Vacancy-mediated hafnium diffusion in NbAl$_{3}$ [I4/mmm] (substitutional on the Al site, paired with V_Al) was studied in r2SCAN, where its magnetic moment of Hf at the transition state equals 0 μ_B, its relaxation volume at the saddle point equals 7.7 Å^3, its minimum Hf-Al distance at the transition state equals 2.77 Å and its minimum Hf-Nb distance at the transition state equals 2.84 Å.